amorphous Ga-Zn oxide (Ga:Zn = 5:1), H atom (of a hydroxyl; nearest O at 0.971 and 2.05 Å; its O has Ga at 1.91 Å (which has 5 O), Ga at 1.91 Å (6 O)) at interstitial H (charge +1; as a hydroxyl; nearest metals Ga at 2.3 Å, Ga at 2.4 Å, Ga at 2.7 Å, Ga at 2.9 Å and Ga at 3.1 Å)
functional: HSE06 on r²SCAN geometries
remark: such values missed their lab check, which had only other elements; a learned potential made the glass
electric quadrupole coupling constant C_Q of the ²H nucleus: 0.274 MHz
EFG asymmetry parameter η: 0.10

amorphous InGaZnO4 (cooled at 3 K/ps), H atom (of a hydroxyl; nearest O at 1.002 and 1.65 Å; its O has Ga at 1.83 Å (which has 4 O), Zn at 1.97 Å (5 O)) at interstitial H (charge -1; as a hydroxyl; nearest metals Ga at 2.4 Å, Zn at 2.4 Å, In at 2.5 Å, In at 2.8 Å and Ga at 3.3 Å)
functional: HSE06 on r²SCAN geometries
remark: such values missed their lab check, which had only other elements; a learned potential made the glass; it may ionize in a larger cell; metals trap two of the electrons, and in HSE06 such forms are almost never as stable as charge +1; includes a lasting rearrangement of the glass
electric quadrupole coupling constant C_Q of the ²H nucleus: 0.185 MHz
EFG asymmetry parameter η: 0.13

amorphous In-Ga-Zn oxide (In:Ga:Zn = 2:3:1), H atom (of a hydroxyl; nearest O at 0.990 and 1.73 Å; its O has Ga at 1.89 Å (which has 4 O), In at 2.14 Å (4 O)) at an O vacancy holding two H (charge +2; as one H on metal and a hydroxyl; the missing O was bonded to 1 In and 2 Ga; nearest metals Ga at 1.8 Å, In at 2.2 Å, Ga at 2.5 Å, Ga at 3.4 Å and Ga at 3.8 Å)
functional: HSE06 on r²SCAN geometries
remark: such values missed their lab check, which had only other elements; a learned potential made the glass
electric quadrupole coupling constant C_Q of the ²H nucleus: 0.217 MHz
EFG asymmetry parameter η: 0.08